DFT results

Compound  Symmetry  System  Method  Result
shandite-type Rh3Pb2S2  -  -  MACE-MPA-0 (machine-learned potential)  volume 19.4 Å³ per atom
tetragonal ScGaB2N4  P-42m, tetragonal  uniaxial strain ∥ [110]: +1.6%  DFT-PBEsol  hole mass (harmonic mean over directions) 1.228 m_e; energy relative to the unstrained cell 2.252 meV/atom; uniaxial stress, positive in tension 5.146 GPa